Calculated properties

With DFT (r2SCAN), we obtain for antiperovskite PbYb3O a plasma frequency ωp of 1.06 eV, a vF,rms of 2.26 ×10⁵ m/s and a ρ·λ of 132 ×10⁻¹⁶ Ω m².

Calculations on pyrite-type CdSe2 with r²SCAN+rVV10 yield an electron band mass of 0.55 m₀.

Calculations on BaMgGeSe4 in P21/m with r²SCAN+rVV10 yield a main component Vzz of the EFG tensor at Ba of -5.49 ×10²¹ V/m², a Ba quadrupolar asymmetry parameter ηQ of 0.74, an unsigned quadrupole coupling constant (QCC) of Ba of 31.3 MHz, a highest Ba NQR frequency of 17.0 MHz, a main component Vzz of the EFG tensor at Mg of -2.00 ×10²¹ V/m² and a Mg quadrupolar asymmetry parameter ηQ of 0.22.

Calculations on Ta2C in No. 60 with DFT (r2SCAN) yield a rigidity modulus of 146 GPa, a Young modulus of 373 GPa, a Poisson's ratio (μ) of 0.28, a calculated density of 15 g/cm^3, a bulk modulus under hydrostatic loading of 282 GPa and a universal anisotropy of 0.07. As measured, Ta2C (P-3m1) has a density of 15.1 g/cm³ (298 K).